First-principles data

## NbW3Se3S5 (space group Pm)
r2SCAN+D3(BJ) results
remark: doubtful: the cell and its end members may not have kept one structure
formation energy referenced to the Pm phases of NbW3Se8 and NbW3S8: -3.366 meV per atom